Sm2(CN2)3 (#167) by r2SCAN (remark: 4f moments left out) -> net magnetic moment μ 0.00 Bohr magnetons per atom
Hf2Al3 (#43) by r²SCAN+rVV10 -> E_f -0.48 eV per atom
Ca2Pd2In (#15) by r²SCAN+rVV10 -> net magnetic moment μ 0.00 Bohr magnetons per atom
Cu3VO4 (#121) by r²SCAN+rVV10 -> V/N 11.3 Å3/atom
hcp Hf (P63/mmc), (10-11) surface by r2SCAN -> specific surface energy 1.96 J/m^2
CuCdAlS3 (#8), antimony-on-sulfur substitution (SbS) by the study of a defect (r²SCAN, along one configuration coordinate) -> full width at half-maximum (FWHM) of the defect-related PL band at 300 K 0.25 eV, HR factor of the defect 6.7
SrMnGe (P4/nmm) by r2SCAN -> density ρ 4.94 g/cm3, decomposition energy ΔE_d (compound minus competing phases) -68 meV/atom, crystal binding energy relative to isolated atoms 3.54 eV per atom
Y2Si (011) surface (#63) by r2SCAN -> specific surface energy 1.07 J/m^2